Q: What does DFT (r2SCAN) give for La$_4$S$_3$ (No. 65)?
A: The mean atomic volume is 29 Å^3/atom.

Q: What does r²SCAN+rVV10 give for LiAlGeTe$_4$ (No. 82)?
A: The mean atomic volume is 31 Å^3/atom.